Calculated properties

C-type Y2O3, N incorporated on the O sublattice, lowest-energy configuration for each charge state; HSE06 (remark: the supercell may bias an open shell's anisotropy; not checked against measurements); minimum dE_f/dε over defect orientations for biaxial tensile strain in the (001) plane, q = +2, EF at the VBM: -118 meV/%; (dE_f/dε_∥)_max over orientations, (001) biaxial strain, tension positive, q = +2, EF = E_VBM: 59 meV/%; dE_f/dε for uniaxial stress ∥ [110] (ε > 0 in tension, q = +2, EF = E_VBM, min. over orientations): -57 meV/%; strain coefficient of the formation energy (tension positive) for uniaxial loading along [110] with free lateral relaxation, most positive over orientations, charge +2, Fermi level at EV: 52 meV/%